Simulation summary

Task: estimate the r2SCAN result for CdZnSc4O8 in F-43m (+3% shear strain between [110] and [001]).
Answer: directionally averaged hole effective mass (harmonic mean) 1.039 m0, energy difference ΔE with respect to the unstrained lattice 2.882 meV atom⁻¹ and shearing stress 2.458 GPa

Q: What does PBE give for MgSnZn2O4 in P-42m, No. 111 (+1.6% axial strain along [001] at fixed cross-section) (remark: doubtful)?
A: The directionally averaged hole effective mass (harmonic mean) is 1.720 m0.

Q: What does PBEsol give for BaLaBiCl8 in C2?
A: The directionally averaged hole effective mass (harmonic mean) is 1.642 m0.

Task: estimate the RPBE result for HfZrO4 in Pc, No. 7 (remark: doubtful).
Answer: directionally averaged hole effective mass (harmonic mean) 2.662 m0

Task: estimate the rev-vdW-DF2 result for Ge2SbScSe5 in P3m1, No. 156.
Answer: directionally averaged hole effective mass (harmonic mean) 0.789 m0

Task: estimate the PBEsol result for Na4LiBr5 in I4/mmm.
Answer: directionally averaged hole effective mass (harmonic mean) 1.176 m0, Voigt–Reuss–Hill shear modulus 13.01 GPa, isotropic Young's modulus in the Voigt–Reuss–Hill (VRH) scheme 32.80 GPa, C11 39.12 GPa and C12 19.98 GPa

Task: estimate the WC result for Ca2ZrSnO6 in Pmm2, No. 25 (remark: doubtful).
Answer: directionally averaged hole effective mass (harmonic mean) 1.633 m0

Task: estimate the PBE+rVV10L result for PbS2O5 in P21/c, No. 14.
Answer: directionally averaged hole effective mass (harmonic mean) 1.563 m0